First-principles data

compound & symmetry & case & method & magnetic moment per atom [μB/atom] \\
\hline
trigonal Cs₂CuNiCl₆ & P3̄m1 & fixed Rb₂CuNiCl₆ cell & DFT (PBEsol) & 0.2 \\
tetragonal Hf₅MoCo₄ & P4/mmm & - & PBEsol+SOC & 0.2 \\